According to HSE06 + SOC, Ba2CdAs2 (space group Cmc21) has a undoped Seebeck coefficient with scattering by density of states (600 K) of -812 μV/K and a undoped Seebeck coefficient with scattering by density of states (900 K) of -559 μV/K.